First-principles data

When Cu₂TeBr [I4̄2d, tetragonal] is calculated with r2SCAN, the E_f is -0.17 eV per atom.